Computed values

With HSE, we obtain for Bi substituting for Te (site 4 of 4) in Zn2SeTe in P3m1 (1 in 12) (remark: doubtful: it includes the strain energy of another functional's geometry) a substitution energy of 2.2 eV.